According to PBEsol, Mn6CN2 (space group P-31m) has an elastic modulus C13 of 187.3 GPa, an elastic modulus C33 of 401.7 GPa, an elastic modulus C44 of 132.6 GPa, a largest atomic spin magnetic moment of 1.689 μB, a ν (Hill average) of 0.308 and a speed of sound (longitudinal, polycrystalline) of 7.349 km s⁻¹.
At the PBEsol level, Nb4VSn2 (space group R-3m) shows an elastic modulus C13 of 86.70 GPa, an elastic modulus C33 of 297.9 GPa, an elastic modulus C44 of 56.94 GPa, a largest atomic spin magnetic moment of 0.841 μB, a ν (Hill average) of 0.313 and a speed of sound (longitudinal, polycrystalline) of 5.309 km s⁻¹.
According to PBEsol, ScPdAg (space group I4mm) has an elastic modulus C13 of 93.37 GPa, an elastic modulus C33 of 182.6 GPa, an elastic modulus C44 of 54.30 GPa and a ν (Hill average) of 0.360.
According to r²SCAN, FePtNi2 (space group I-4m2) has an elastic modulus C13 of 172.5 GPa, an elastic modulus C33 of 308.6 GPa, an elastic modulus C44 of 99.62 GPa, a largest atomic spin magnetic moment of 3.276 μB and a ν (Hill average) of 0.323.
At the PBEsol level, Ac2S2Te (space group P-3m1) shows an elastic modulus C13 of 39.09 GPa, an elastic modulus C33 of 68.52 GPa, an elastic modulus C44 of 32.84 GPa, a ν (Hill average) of 0.312, a speed of sound (longitudinal, polycrystalline) of 3.575 km s⁻¹ and a vt (polycrystal) of 1.869 km s⁻¹.
At the PBEsol level, AgTlGeF6 (space group P312) shows an elastic modulus C13 of 17.09 GPa, an elastic modulus C33 of 22.17 GPa, an elastic modulus C44 of 9.16 GPa and a ν (Hill average) of 0.396.
According to PBEsol, AlGeO3 (space group P-31m) has an elastic modulus C13 of 66.08 GPa, an elastic modulus C33 of 197.1 GPa, an elastic modulus C44 of 43.71 GPa, a ν (Hill average) of 0.277, a speed of sound (longitudinal, polycrystalline) of 7.423 km s⁻¹ and a vt (polycrystal) of 4.120 km s⁻¹.
At the LDA level, ordered Hf0.25Zr0.75S2 (space group R-3m) shows an elastic modulus C13 of 12.51 GPa, an elastic modulus C33 of 40.53 GPa, an elastic modulus C44 of 3.46 GPa and a ν (Hill average) of 0.296.
According to r²SCAN, YPt2Ni3 (space group P6/mmm) has an elastic modulus C13 of 103.7 GPa, an elastic modulus C33 of 350.0 GPa, an elastic modulus C44 of 69.26 GPa, a largest atomic spin magnetic moment of 0.643 μB, a ν (Hill average) of 0.308 and a speed of sound (longitudinal, polycrystalline) of 4.848 km s⁻¹.
At the PBEsol level, TaCoAl2 (space group P4/mmm) shows an elastic modulus C13 of 132.9 GPa, an elastic modulus C33 of 236.8 GPa, an elastic modulus C44 of 138.1 GPa, a ν (Hill average) of 0.264, a speed of sound (longitudinal, polycrystalline) of 5.909 km s⁻¹ and a vt (polycrystal) of 3.345 km s⁻¹.
According to PBEsol, CaAu2Al (space group R-3m) has an elastic modulus C13 of 39.69 GPa, an elastic modulus C33 of 54.21 GPa, an elastic modulus C44 of 23.42 GPa, a ν (Hill average) of 0.298, a speed of sound (longitudinal, polycrystalline) of 3.300 km s⁻¹ and a vt (polycrystal) of 1.770 km s⁻¹.
At the PBEsol level, Ti2Co3Ga (space group P-3m1) shows an elastic modulus C13 of 123.3 GPa, an elastic modulus C33 of 335.1 GPa, an elastic modulus C44 of 83.60 GPa, a largest atomic spin magnetic moment of 0.844 μB, a ν (Hill average) of 0.297 and a speed of sound (longitudinal, polycrystalline) of 6.403 km s⁻¹.